{"compound": "Li2ZrCl6", "space_group": "R-3", "method": "r²SCAN+rVV10", "ΔH_f [eV atom⁻¹]": -2.17}